## monoclinic BaCs<sub>2</sub>S<sub>4</sub>Sn<sub>2</sub> (C2/m, monoclinic), (010)-oriented surface, d<sub>slab</sub> = 6.2 Å
HISS results
VBM depth below vacuum: 4.8 eV

## chalcopyrite copper indium disulfide (I-42d, tetragonal), substitutional rhodium impurity at the copper site, 1 out of 8
HSE06 results
remark: doubtful: the run may have ended in a false, metastable or unconverged electronic or spin state
computed largest gap near E<sub>F</sub>: 0.749 eV
computed occupied-unoccupied gap: 0.000 eV
lab value: undoped CuInS2 (tetragonal, I-42d): band gap 1.5 eV (direct)

## D019 Ir<sub>3</sub>W (P6<sub>3</sub>/mmc, hexagonal), substitutional cadmium impurity at the tungsten site, 1 out of 6
r2SCAN results
cell parameter a: 5.514 Å
lattice parameter c: 4.425 Å
average distance from the impurity site to the 12 nearest atoms: 2.793 Å
relative change in mean atomic volume: 0.862 %

## GaAl4As2Sb3 (I-4m2)
LDA results
reciprocal of the direction-averaged inverse hole effective mass: 0.158 m0

## trigonal AlMg<sub>3</sub>Y<sub>3</sub>Zn<sub>2</sub> (P31m, trigonal), neutral aluminum antisite on the magnesium site, supercell size: 27 atoms
r2SCAN+SOC results
D(E) averaged from about 0.4 eV below to about 0.4 eV above E<sub>F</sub>: 0.551 states/eV per atom

## trigonal Al<sub>3</sub>As<sub>2</sub>Ga<sub>3</sub>P<sub>4</sub> (P3m1, trigonal), neutral aluminum vacancy (site 3 of 3), supercell size: 48 atoms
SCAN results
remark: doubtful: the moment doesn't fit the electron count, so bands are partly filled on this k-mesh
net spin magnetisation per cell: 1.222 μB
largest local spin magnetic moment μ<sub>spin</sub>: 0.248 μB

## La2FeAlO6 (I4/m), (100) surface, 5.4 Å film
PBEsol results
remark: not the ground state; doubtful: the result may have an error that comes from the set-up or the analysis
largest local spin magnetic moment μ<sub>spin</sub>: 3.638 μB

## rhombohedral GeNi<sub>2</sub>Sr (R-3m, rhombohedral), (11-20)-oriented surface, d<sub>slab</sub> = 8.2 Å
PBEsol results
computed band gap: 0.0 eV

## Ir2CoGe4, (110) film, about 10 Å thick (on the ordered crystal's own axes), with Al for the outermost Ge
r2SCAN results
computed band gap: 0.0 eV

## Cu5Al4 (I4/mmm), (110) surface, 16.7 Å film
HISS results
computed band gap: 0.0 eV

## triclinic ordered Ga<sub>0.75</sub>Al<sub>0.25</sub>P<sub>0.875</sub>Sb<sub>0.125</sub> (P1, triclinic), substitutional indium impurity at the aluminum site (next to 2 P and 2 Sb), 1 out of 4
BEEF-vdW results
computed largest gap near E<sub>F</sub>: 0.583 eV
computed occupied-unoccupied gap: 0.583 eV

## trigonal ordered Bi<sub>2</sub>Se<sub>0.5</sub>S<sub>0.5</sub> (P-3m1, trigonal), substitutional iodine impurity at the selenium site, 1 out of 6
HSE06 results
remark: doubtful: it includes the strain energy of another functional's geometry
substitution energy E<sub>sub</sub>: -0.7 eV

## hexagonal zinc(II) selenide, substitutional silicon impurity at the selenium site, 1 out of 18
r2SCAN results
cell parameter a: 3.987 Å
lattice parameter c: 6.617 Å
average distance from the impurity site to the 4 nearest atoms: 2.439 Å
relative change in mean atomic volume: 0.054 %

## tetragonal AgFeI<sub>4</sub> (I-4, tetragonal), neutral silver vacancy, supercell size: 30 atoms
SCAN+rVV10 results
remark: not the ground state
net spin magnetisation per cell: 24 μB
largest local spin magnetic moment μ<sub>spin</sub>: 3.651 μB

## cubic Ba<sub>2</sub>CoO<sub>6</sub>Pt (Fm-3m, cubic)
HISS results
remark: not the ground state
largest local spin magnetic moment μ<sub>spin</sub>: 3.367 μB

## tetragonal Ag<sub>4</sub>Pd<sub>5</sub>Pt (P4/mmm, tetragonal)
PBEsol results
D(E) averaged from about 0.4 eV below to about 0.4 eV above E<sub>F</sub>: 0.860 states/eV per atom

## platinum monoboride, (11-20) slab, thickness ~9 Å, Ag replacing the outermost Pt atoms
r2SCAN results
D(E) averaged from about 0.2 eV below to about 0.2 eV above E<sub>F</sub>: 0.186 states/eV per atom

## trigonal AgAuCoSn<sub>2</sub> (P3m1, trigonal), neutral cobalt vacancy, supercell size: 30 atoms
HSE06 results
D(E) averaged from about 0.4 eV below to about 0.4 eV above E<sub>F</sub>: 0.324 states/eV per atom
near-E<sub>F</sub> spin polarization: -7.08 %
largest local spin magnetic moment μ<sub>spin</sub>: 1.670 μB

## tetragonal LaRu<sub>2</sub>Si<sub>2</sub>Sr (P4mm, tetragonal), neutral silicon vacancy (site 2 of 2), vs. pure elements, 24 atoms/cell
r2SCAN results
defect formation enthalpy ΔH<sub>f</sub>: 3.8 eV

## orthorhombic CrNb<sub>5</sub> (Cmmm, orthorhombic)
HSE06 results
formation energy: 0.2 eV per atom

## tetragonal Au<sub>4</sub>RuSc<sub>5</sub> (P4/mmm, tetragonal), (110)-oriented surface, d<sub>slab</sub> = 9.3 Å
r2SCAN results
computed band gap: 0.0 eV

## Co5Ge3 (P63/mcm), (10-11) surface, 3.7 Å film
PET-OMat-S (machine-learned potential) results
surface energy γ: 1.3 J/m2

## hexagonal stannic oxide (P6<sub>3</sub>/mmc, hexagonal)
r2SCAN results
formation energy: -1.3 eV per atom
lab value: SnO2 (tetragonal, P42/mnm): formation enthalpy -577.63 kJ/mol (298 K)

## hexagonal Ca<sub>3</sub>GaIn<sub>2</sub>Mg<sub>3</sub> (P-62m, hexagonal), (10-10)-oriented surface, d<sub>slab</sub> = 20.6 Å
r2SCAN results
mean NN distance: 3.015 Å
slab thickness d between the centres of the outermost atoms: 19.24 Å
min. internuclear distance: 2.813 Å

## ZnVO3 (Cmcm), (010) surface, 10.2 Å film
HSEsol results
computed band gap: 3.1 eV

## triclinic Pb<sub>7</sub>S<sub>2</sub>Se<sub>3</sub>Te<sub>2</sub> (P-1, triclinic), substitutional oxygen impurity at the selenium site (site 1 of 2), 1 out of 6
B3LYP results
computed largest gap near E<sub>F</sub>: 1.523 eV
computed occupied-unoccupied gap: 1.523 eV

## monoclinic As<sub>3</sub>BrHg<sub>2</sub> (C2/c, monoclinic), substitutional gallium impurity at the mercury site, 1 out of 12
HSE06 results
computed largest gap near E<sub>F</sub>: 1.373 eV
computed occupied-unoccupied gap: 0.000 eV

## Mg5LaAg4 (P4/mmm)
LDA results
remark: doubtful: it includes the strain energy of another functional's geometry
formation energy: -0.2 eV per atom

## KMnF3 (P21/m), (001) surface, 8.8 Å film
PBEsol results
remark: not the ground state
mean NN distance: 2.144 Å
slab thickness d between the centres of the outermost atoms: 7.884 Å
min. internuclear distance: 1.929 Å

## BaCuBiAs (P4/nmm), (100) surface, 8.7 Å film
r2SCAN results
remark: doubtful
E<sub>vac</sub> − E<sub>F</sub>: 3.7 eV

## monoclinic GeO<sub>3</sub>Sn (P2<sub>1</sub>/c, monoclinic)
r2SCAN+rVV10 results
effective mass of electrons: 0.57 m0

## enargite-type copper selenophosphate, substitutional tin impurity at the selenium site (site 2 of 3), 1 out of 16
r2SCAN results
cell parameter a: 7.569 Å
cell length b: 6.758 Å
lattice parameter c: 6.475 Å
average distance from the impurity site to the 4 nearest atoms: 2.565 Å
relative change in mean atomic volume: 1.488 %